Compound; Symmetry; Case; Functional; Remark; Result
Sr₂TiNbO₆; No. 123; -; DFT (PBE); -; "lattice constant a 4.004 Å; lattice constant c 8.013 Å; density 5.324 g/cm³; mean distance to the nearest neighbour 2.147 Å; shortest distance from Sr to its first shell of neighbours 2.739 Å; longest distance from Sr to its first shell of neighbours 2.929 Å"
Zr3NiSi4; Pm; -; DFT (LDA); doubtful: it includes the strain energy of another functional's geometry; energy of formation -0.73 eV per atom
Eu₂CoAg; No. 123; -; PET-OMat-S (machine-learned potential); -; energy of formation -0.04 eV per atom
Zn2GeSiN4; Pc; +0.5% biaxial strain in the (100) plane; DFT (PBE); -; "longest distance from Zn to its first shell of neighbours 2.123 Å; strain normal to the (100) plane -0.228 %"